Within r2SCAN+D3(BJ), BeTe (space group P42/mnm) is found to have an E_form of -0.37 eV per atom.
In4AsPBi2 (space group I-4) was studied in MS0, where its E_form equals -0.11 eV per atom.